DFT results

We ran r2SCAN+D3(BJ)-ATM on MgCd$_3$S$_2$Se$_2$ [R3m] (6 GPa) and found that its mean electronic relative permittivity is 5.432 and its long-wavelength refractive index (mean over directions) is 2.331.
We ran r²SCAN on YScInGaN$_4$ [Pm] and found that its mean electronic relative permittivity is 6.427 and its long-wavelength refractive index (mean over directions) is 2.535.
When CdScAsS [R3m] is calculated with GGA-PBEsol (remark: doubtful: it relaxed to a cell whose proportions differ from the given one's by over 8%), the mean electronic relative permittivity is 7.704 and the long-wavelength refractive index (mean over directions) is 2.776.
When Mg$_2$SiGeO$_6$ [C2/m] is calculated with r2SCAN+D3(BJ)-ATM, the mean electronic relative permittivity is 3.411 and the long-wavelength refractive index (mean over directions) is 1.847.
When cesium potassium rubidium fluoride (CsKRb$_3$F$_5$) [Cm] is calculated with GGA-PBEsol, the mean electronic relative permittivity is 2.193 and the long-wavelength refractive index (mean over directions) is 1.481.
When indium gallium aluminum arsenide (InGa$_2$Al$_2$As$_5$) [Imm2] is calculated with GGA-PBEsol (remark: doubtful: two programs disagree under PBEsol), the mean electronic relative permittivity is 12.24 and the long-wavelength refractive index (mean over directions) is 3.498.
When K$_2$BaMoWO$_8$ [R3m] is calculated with GGA-PBEsol, the mean electronic relative permittivity is 3.080, the long-wavelength refractive index (mean over directions) is 1.755 and the birefringence (extraordinary less ordinary index) is -0.055.
When Ca$_4$Si$_2$Se$_7$S [Pm] is calculated with r²SCAN, the mean electronic relative permittivity is 5.364 and the long-wavelength refractive index (mean over directions) is 2.316.
We ran AK13 on AlBNAs [Amm2] and found that its mean electronic relative permittivity is 5.280 and its long-wavelength refractive index (mean over directions) is 2.298.
When AgInSiSe$_4$ [I-4] is calculated with GGA-PBEsol (remark: doubtful), the mean electronic relative permittivity is 8.696 and the long-wavelength refractive index (mean over directions) is 2.949.
We ran GGA-PBEsol on magnesium silver aluminum telluride (MgAgAlTe$_3$) [Cm] (remark: doubtful) and found that its mean electronic relative permittivity is 7.812 and its long-wavelength refractive index (mean over directions) is 2.795.
When Zn6Se2TeS3 [P1] is calculated with r²SCAN, the mean electronic relative permittivity is 6.209 and the long-wavelength refractive index (mean over directions) is 2.492.